DFT results

## K3AgCo2Cl8 [P-3m1]
r2SCAN+U+rVV10 results
mean Bader effective charge QB of K: 0.89 e
mean Bader effective charge QB of Ag: 0.65 e
mean Bader effective charge QB of Co: 1.21 e
mean Bader effective charge QB of Cl: -0.72 e

## TiFe4Si2 [P42/mnm]
DFT (r2SCAN) results
ρλ along the worst axis: 26.5 ×10⁻¹⁶ Ω m²
spin polarization P of the electric current: 35 %

## K2UO2(C2O4)(SO4)·3H2O [P-1]
r2SCAN+U results
ΔEf: -1.75 eV/atom

## Zn2(O2)F4 [C2/m]
hybrid DFT (HSE06) results
theoretical smallest direct band-gap energy Eg,dir: 4.80 eV

## CsSmO2 [P63/mmc]
r2SCAN shifted to the HSE06 gap results
static refractive index n(0): 1.93
electronic part of the relative permittivity (εel): 3.72
index of refraction at 589 nm: 1.97
static electronic birefringence: 0.056
birefringence at 589 nm: 0.058
Abbe value: 35

## SmZn5 [P6/mmm]
DFT (r2SCAN) results
average atomic basin volume of samarium from Bader analysis: 19.7 Å3
average atomic basin volume of zinc from Bader analysis: 16.3 Å3

## Na2SrGeI6 [R3]
r2SCAN+rVV10 results
ΔEf: -1.22 eV/atom

## Y2Pd4Pt2B [I4/mmm]
DFT (r2SCAN) results
imaginary part of the interband dielectric function at 3 eV: 15
imaginary part of the interband dielectric function at 5 eV: 9.2

## MgCo4Al8 [I4/mmm]
DFT (r2SCAN) results
Co 3d orbital occupancy per atom: 8.1
centre of gravity of the occupied Co 3d states with respect to the Fermi energy: -1.86 eV
Al 3p orbital occupancy per atom: 2.4
centre of gravity of the occupied Al 3p states with respect to the Fermi energy: -4.04 eV

## V12RhSn3 [Pmmm], 119Sn Mössbauer spectrum
DFT (r2SCAN) results
average isomer shift relative to CaSnO3 or SnO2: 1.46 mm/s

## Sc6GaTe2 [P-62m]
DFT (r2SCAN) results
second-order elastic constant C11: 137 GPa
second-order elastic constant C12: 51.8 GPa
second-order elastic constant C13: 43.1 GPa
second-order elastic constant C33: 118 GPa
second-order elastic constant C44: 54.6 GPa

## Tl3Mn2VF9 [P-3m1]
r2SCAN+U results
vanadium site moment: 2.28 μ_B